Computed values

1. isolated neutral Sc–Bi atom pair, lowest electronic state found, positive when Bi carries the partial positive charge: scalar-relativistic r2SCAN dipole moment at R = 0.3 Å 2.90 D, dipole moment at R = 0.35 Å 2.73 D, dipole moment at R = 0.4 Å -0.83 D, dipole moment at R = 0.45 Å -1.77 D, dipole moment at R = 0.5 Å -2.39 D, dipole moment at R = 0.6 Å -4.04 D
2. gaseous Cu(nacnac)(NH3), name: ammine(N,N'-dimethyl-2,4-pentanediiminato)copper: ωB97M-V without VV10//ωB97X-D3(BJ) μ 4.72 D
3. gaseous TaO2F, name: fluorodioxotantalum: ωB97M-V without VV10//ωB97X-D3(BJ) μ 5.62 D
4. gaseous Co(acac)3, acac: acetylacetonate: PBE0-D3(BJ) dipole moment μ 0.02 D, HOMO energy -6.29 eV, computed energy gap between the HOMO and LUMO 5.30 eV, vibrational energy at 0 K 899.6 kJ/mol, standard molar entropy S°_m(298 K) 677 J/(mol K)